arsenic(V) chloride in P63/mmc
functional: MS0
calculated E_g^dir: 1.906 eV

HfZr7B4N4 in Cm
functional: HSE06
calculated bandgap energy: 0.0 eV

CeNi2P2 in I4/mmm, biaxially strained by +0.8% in the (100) plane
functional: r2SCAN
cell parameter along the c axis: 9.401 angstrom
mass density: 7.276 g/cm^3
average nearest-neighbour interatomic distance: 2.425 angstrom
d_min(P–first shell): 2.274 angstrom
longest P–X distance (X = first-shell neighbor): 2.385 angstrom
strain perpendicular to the (100) plane: -0.534 %

Sr3Ca5Ni2S12 in R32
functional: HSE06
calculated E_g^dir: 1.057 eV